First-principles data

When a Bi dopant on a vanadium site (Bi_{V}) in Mo1 Se3 Te1 V1 (space group P3m1) (1 out of 4) is calculated with r2SCAN+rVV10, the electronic density of states near the Fermi level (within about 0.4 eV) is 0.337 states/eV per atom, the spin polarization near the Fermi level is 20.29 %, the total magnetization of the cell is 3.035 μ_B and the maximum local spin moment is 1.335 μ_B.